Calculated properties

When Pt5Ni(10-10) surface in P-62m (4.1 Å film) is calculated with HSE (remark: doubtful: it includes the strain energy of another functional's geometry), the surface energy is 1.87 J/m^2.

When TiPtAu(110) surface in I4mm (7.1 Å film) is calculated with r²SCAN, the surface energy is 1.53 J/m^2.

When β-AgGaO2(010) surface (10.6 Å film) is calculated with r2SCAN+rVV10+SOC (remark: doubtful: it includes the strain energy of another functional's geometry), the surface energy is 1.36 J/m^2.

When the (110) surface of BaAuO2 in C2/m (8.8 Å film) is calculated with PBEsol+D3(BJ) (remark: doubtful: it includes the strain energy of another functional's geometry), the surface energy is 1.50 J/m^2.

When TiVZn4(110) surface in P4/mmm (7.7 Å film) is calculated with MACE-MPA-0 (machine-learned potential), the surface energy is 1.31 J/m^2.

When YAlSi(110) surface in I41md (4.3 Å film) is calculated with SOGGA (remark: doubtful: it includes the strain energy of another functional's geometry), the surface energy is 1.38 J/m^2.

We ran GGA-PBEsol on the (100) surface of SrNi2P2 in I4/mmm (3.9 Å film) and found that its surface energy is 1.06 J/m^2.

When Pb4SnSSe4(100) surface in C2/m (12.3 Å film) is calculated with MS-PBEl (remark: doubtful: it includes the strain energy of another functional's geometry), the surface energy is 0.26 J/m^2.

When Rb2MgCdF6(110) surface in Fm-3m (6.0 Å film) is calculated with SevenNet-l3i5 (machine-learned potential), the surface energy is 0.69 J/m^2.

When the (100) surface of SrS3 in P-421m (6.7 Å film) is calculated with GGA-PBEsol, the surface energy is 0.36 J/m^2.

We ran GGA-PBEsol on the (10-10) surface of Ga3Al2SbN3As3 in P31m (5.1 Å film) and found that its surface energy is 0.41 J/m^2.

We ran PET-OMat-S (machine-learned potential) on CoPdSn2(10-10) surface in P-3m1 (10.2 Å film) and found that its surface energy is 0.95 J/m^2.

We ran rev-vdW-DF2 on the (001) surface of TaNbGe in Pnma (16.9 Å film) (remark: doubtful: it includes the strain energy of another functional's geometry) and found that its surface energy is 2.39 J/m^2.

We ran r²SCAN on zinc-blende InP(110) surface in F-43m (14.5 Å film) and found that its surface energy is 0.73 J/m^2. In the lab, the (110) surface of InP (F-43m) shows a surface energy of 0.86 J/m² ((110) face, fracture surface energy).

We ran PET-OMAD-S (machine-learned potential) on CaY3Zr2N6(100) surface in C2/m (7.1 Å film) and found that its surface energy is 1.34 J/m^2.

When Mg2Cd2S3Te(11-20) surface in R3m (10.5 Å film) is calculated with MACE-MPA-0 (machine-learned potential), the surface energy is 0.30 J/m^2.

We ran HSE on SrAu2Zn2(100) surface in I4/mmm (8.4 Å film) (remark: doubtful: it includes the strain energy of another functional's geometry) and found that its surface energy is 0.81 J/m^2.

When KScTi2O6(001) surface in C2/c (5.9 Å film) is calculated with r²SCAN, the surface energy is 0.51 J/m^2.

We ran PET-MAD-S 1.6 (machine-learned potential) on AuAg(11-20) surface in P-6m2 (5.7 Å film) and found that its surface energy is 1.02 J/m^2.

We ran GGA-PBEsol on B19′ NiTi(001) surface (4.6 Å film) and found that its surface energy is 1.96 J/m^2.

We ran HSEsol on SrMg2AuGa(100) surface in I4mm (4.4 Å film) (remark: doubtful: it includes the strain energy of another functional's geometry) and found that its surface energy is 0.85 J/m^2.

When CaPd4Ga2Al(10-10) surface in R-3m (3.7 Å film) is calculated with AM05 (remark: doubtful: it includes the strain energy of another functional's geometry), the surface energy is 1.38 J/m^2.

We ran GGA-PBEsol on Cu2AlTeSe2(100) surface in Cmc21 (17.7 Å film) and found that its surface energy is 0.36 J/m^2.

We ran r²SCAN on NbMo8(110) surface in I4/mmm (13.3 Å film) and found that its surface energy is 3.05 J/m^2.